Formula, Symmetry, Functional, Result
orthorhombic PbHgKCs, Ama2, DFT (PBEsol), "density 5.750 g/cc; ⟨d_NN⟩ 3.333 Å; cell parameter a 6.966 Å; length of lattice vector b 8.435 Å; length of lattice vector c 11.40 Å; ⟨d_NN⟩ (Hg site, 2-fold coordination) 2.854 Å"
ErPSe4, I41/amd, DFT (PBEsol), density 5.316 g/cc; ⟨d_NN⟩ 2.333 Å; cell parameter a 9.267 Å; length of lattice vector c 7.481 Å; average distance from the Se site to its first coordination shell 2.231 Å
trigonal Al₃B₃N₄Sb₂, P3m1, r2SCAN+rVV10, density 4.599 g/cc; ⟨d_NN⟩ 1.823 Å; cell parameter a 3.055 Å; length of lattice vector c 18.44 Å; average distance from the Sb site to its first coordination shell 2.154 Å
monoclinic PtSnHfTe₆, Cm, DFT (r2SCAN), "density 7.240 g/cc; ⟨d_NN⟩ 2.799 Å; cell parameter a 15.82 Å; length of lattice vector b 4.051 Å; length of lattice vector c 9.458 Å; ∠(a, c) of the conventional cell 107.9 deg"